DFT results

crystal  system  method  remark  result
amorphous HfO2 with 6.7 OH/nm²  reaction O-H* + GaCl3 → O-GaCl2* + HCl at a full inhibitor layer of (dimethylamino)trimethylsilane (bound by SiMe3(NMe2) + H* → SiC3H9* + C2H7N; 2.5 per nm²), 1.19 nm² cell  HSE06-D3(BJ)//r2SCAN+rVV10  not checked against measurements; one patch of a glass that a learned potential made  ΔE_rxn (separated reactants → separated products) -0.68 eV
NH2-covered SiO2(101) in the α-cristobalite phase with an areal density of 4.9 NH2/nm²  reaction N-H* + RuCp2 → N-Ru(C5H5)* + CpH (RuCp2 = bis(cyclopentadienyl)ruthenium), 1.63 nm² cell  ωB97M-V//r2SCAN+rVV10  not checked against measurements; the slab has a lower form; the surface is metastable, as it has a lower form  energy of the adsorbed products relative to the separated reactants 1.29 eV; ΔE_rxn (separated reactants → separated products) 2.32 eV; energy cost of desorbing the volatile by-product 1.04 eV
clean TiN(100) surface  reaction Cu(dmap)2 → C10H23CuN2O2* + H* (by C-H scission, with the H going to the surface's N; Cu(dmap)2 = bis(1-dimethylamino-2-propoxo)copper), 1.78 nm² cell  rev-vdW-DF2//r2SCAN+rVV10  not checked against measurements  energy of the adsorbed products relative to the separated reactants -2.67 eV
amorphous Ta2O5 with 4.7 OH per nm²  reaction [C4H10O3P]* + Ru(tmm)(CO)3 → [C4H10O3P]Ru(tmm)(CO)2* + CO (Ru(tmm)(CO)3 = tricarbonyl(trimethylenemethane)ruthenium) at a full inhibitor layer of butylphosphonic acid (bound by BuPO3H2 + OH* → PC4H10O3* + H2O; 4.7 per nm²), less one molecule per cell,, 1.27 nm² cell  HSE06-D3(BJ)//r2SCAN+rVV10  not checked against measurements; one patch of a glass that a learned potential made; the reference layer relaxed to a lower form; the slab has a lower form  energy of the adsorbed products relative to the separated reactants 1.39 eV